Computed values

Formula	Symmetry	Case	Functional	Result
CuAl2P5	Pmn21	-	DFT-HSE06	calculated band gap 1.37 eV
rock-salt YN	Fm-3m	temperature: 300	Boltzmann equation in r2SCAN	mean lattice thermal conductivity in r2SCAN at 300 K 21.2 W/(m K)
GeCl2	P-3	-	r2SCAN+rVV10	density 3.04 g/cm³; energy above competing phases 50 meV/atom; cohesive energy 3.14 eV/atom
SrPd2Al2	I4/mmm	-	DFT-PBEsol	density 5.97 g/cm³; states at Fermi level 0.48 per eV per atom
Nb4C3	R-3m	-	r2SCAN+rVV10	volume 12.4 Å³ per atom
Os2Ir3PtBe3	I4mm	-	DFT-r2SCAN	density 18.19 g/cm³; cohesive energy 6.49 eV/atom; states at Fermi level 0.519 per eV per atom
NaLi4I5	Cmc21	-	r2SCAN+rVV10	lowest optical vibration at Γ 26 cm⁻¹; highest vibration at Γ, with the longitudinal shift 330 cm⁻¹
Fe3Ni2B4	Immm	-	DFT-r2SCAN	net moment 0.00 μB per atom